Simulation summary

1. Ru3Ge (#225): SCAN+rVV10 net magnetic moment μ 0.71 μB/atom
2. Be8CoIrAl2 (#115), +1% uniaxial deformation along [100], cell otherwise fixed: LAK (remark: doubtful) effective mass of electrons 0.38 m0